bare RuAl(110), surface Ru atom (bonded to 6 Al and 4 Ru, and to 2 C of the adsorbate; 0.2 Å above the adsorbate-free surface's top heavy atom; one of 2 alike) beside intact adsorbed CpH, coverage 1.00 per nm² | r2SCAN+rVV10 | shortest Ru–Al bond 2.56 angstrom | longest Ru–Al bond 2.69 angstrom | shortest Ru–Ru bond length 2.94 angstrom | largest bond length d(Ru–Ru) 3.11 angstrom | min. Ru-C bond length (C in adsorbate) 2.19 angstrom | length of the longest ruthenium–carbon bond to the adsorbed species 2.26 angstrom